PBEsol run on L12 Co₃V, Nb_Co defect, 4.17% Nb-doped finished: density of states within about 0.4 eV of the Fermi level = 1.045 states/eV per atom
optB86b-vdW run on cesium metazirconate (space group Cmcm), Ta_Zr defect, 1 out of 6 (remark: doubtful: it includes the strain energy of another functional's geometry) finished: substitution energy = 2.51 eV
HSE06 run on Ga₄ZnSr₂Ge₃ (space group P4̄m2), neutral Zn_Ge defect (5-fold site), 30 atoms per supercell, pure elements as reference (remark: doubtful: it includes the strain energy of another functional's geometry) finished: defect formation energy = 0.00 eV
SevenNet-l3i5 (machine-learned potential) run on PdFeNb₆ (space group Pm3̄) finished: volume = 17.2 Å³/atom
r2SCAN run on GaCr₃Mn₂S₈ (space group R3̄m), neutral v_Cr defect, 28 atoms per supercell, pure elements as reference (remark: doubtful: it includes the strain energy of another functional's geometry) finished: defect formation energy = 5.01 eV
PET-MAD-S 1.6 (machine-learned potential) run on AlGa₅P₄Sb₂ (space group Pmm2), neutral v_Al defect, 48 atoms per supercell, pure elements as reference finished: defect formation energy = 3.95 eV
PBEsol run on FeCaPN (space group P4/nmm), Cd_Ca defect, 1 out of 8 finished: substitution energy = 3.93 eV
HSE06 run on CrMn₂GeS₆ (space group R3), neutral v_Mn defect (site 1 of 2), 30 atoms/cell finished: density of states within about 0.4 eV of the Fermi level = 0.200 states/eV per atom, spin polarisation near the Fermi level = 41.21 %, net spin moment of the cell = 28.82 μB, largest spin moment on one atom = 4.297 μB
r2SCAN run on LiRhSe2 (space group P-3m1) finished: volume = 18.0 Å³/atom
HSE06 run on Ni₂Sr₃BaH₈ (space group Amm2) finished: energy of mixing from Sr2NiH4 and Ba2NiH4 in the I4/mmm structure = 6.900 meV/atom
PBEsol run on AgRh₂Zr₂ (space group P4/mbm), Hf_Zr defect, 1 out of 12 finished: density of states within about 0.4 eV of the Fermi level = 0.693 states/eV per atom
PBEsol run on ZrMnSrN₃, (110) slab, thickness: approx. 9 Å, indexing: ordered cell, substitution: Ca for outermost Sr finished: ionization energy = 3.32 eV
r2SCAN run on PdNi2Sn4 (space group R-3m), (10-11) surface, 10.6 Å film finished: surface energy = 0.95 J/m2
MACE-MPA-0 (machine-learned potential) run on Rh2O3(II)-type aluminum(III) oxide, In_Al defect, 1 out of 16 finished: substitution energy = 4.48 eV
vdW-DF2 run on SnHfS₄ (space group P3m1), La_Hf defect (site 1 of 2), 1 out of 6 finished: substitution energy = 0.47 eV
LDA run on Y5Rh2Au (space group Fmmm), neutral Rh vacancy, 32-atom cell, from the pure elements (remark: doubtful: it includes the strain energy of another functional's geometry) finished: defect formation energy = 2.55 eV